Within r2SCAN on HSE06 geometries, Fe substituting for Mg (FeMg) in magnesia in Fm3̄m, cubic (charge +1, spin 5/2, about Oh symmetry) is found to have an integrated spin density summed over all Fe sites of 4.16 electrons, an integrated spin density summed over all Mg sites of 0.03 electrons and an integrated spin density summed over all O sites of 0.81 electrons. Fe substituting for Hf (FeHf) in hafnium orthosilicate in I4₁/amd, tetragonal (charge -1, spin 5/2, about D2d symmetry) was studied in DD-PBE0 on HSE06 geometries, where its integrated spin density summed over all Fe sites equals 4.39 electrons, its integrated spin density summed over all Hf sites equals 0.01 electrons, its integrated spin density summed over all O sites equals 0.58 electrons and its integrated spin density summed over all Si sites equals 0.02 electrons. The Fe–Ge complex (FeGa–GeGa) in β-gallia (charge +1, spin 5/2, on the Ga site with 4 O at a mean 1.84 Å and the Ga site with 6 O at a mean 2.00 Å, about C1 symmetry) was studied in DD-PBE0 on HSE06 geometries, where its integrated spin density summed over all Fe sites equals 4.32 electrons, its integrated spin density summed over all Ga sites equals 0.03 electrons, its integrated spin density summed over all Ge sites equals 0.00 electrons and its integrated spin density summed over all O sites equals 0.65 electrons. The Fe–Ge complex (FeGa–GeGa) in wurtzite gallium(III) nitride (charge +1, spin 5/2, about Cs symmetry) was studied in DD-PBE0 on HSE06 geometries, where its integrated spin density summed over all Fe sites equals 4.07 electrons, its integrated spin density summed over all Ga sites equals 0.11 electrons, its integrated spin density summed over all Ge sites equals 0.01 electrons and its integrated spin density summed over all N sites equals 0.81 electrons.